Simulation summary

Mo (No. 229), boron atoms inserted at random interstitial positions, c = 12.0/100 per lattice site
functional: PBEsol
typical nearest-neighbour B–B separation: 3.13 Å
typical shortest B–Mo distance for each B atom: 2.03 Å
typical nearest-neighbour Mo–Mo separation: 2.60 Å